{"compound": "melt-quenched amorphous Zn0.38Sn0.32In0.3O1.47", "method": "DFT-r2SCAN", "remark": "a learned potential made the glass", "static dielectric constant": 14.913}
{"compound": "melt-quenched amorphous Sn0.66Al0.28In0.06O1.83", "method": "DFT-r2SCAN", "remark": "a learned potential made the glass", "static dielectric constant": 12.593}
{"compound": "melt-quenched amorphous Ge0.22Si0.25Te0.53", "method": "DFT-r2SCAN", "remark": "a learned potential made the glass", "static dielectric constant": 14.491}
{"compound": "amorphous Al64P25B11 oxide", "method": "DFT-r2SCAN", "remark": "a learned potential made the glass", "static dielectric constant": 6.280}
{"compound": "melt-quenched amorphous Hf0.74Al0.26O1.87", "method": "DFT-r2SCAN", "remark": "a learned potential made the glass", "static dielectric constant": 16.260}
{"compound": "melt-quenched amorphous Ti0.53Si0.47O2", "method": "DFT-r2SCAN", "remark": "a learned potential made the glass", "static dielectric constant": 9.746}
{"compound": "melt-quenched amorphous Al0.56Hf0.34Ti0.1O1.72", "method": "DFT-r2SCAN", "remark": "a learned potential made the glass", "static dielectric constant": 15.024}
{"compound": "melt-quenched amorphous Ge0.23Te0.19Se0.58", "method": "DFT-r2SCAN", "remark": "a learned potential made the glass", "static dielectric constant": 11.420}